Compound, Symmetry, Case, Theory, Mean transverse strain [%]
HfTiSe2Te2, P-3m1, +1% uniaxial strain along [11-20], r²SCAN+D3(BJ), -0.202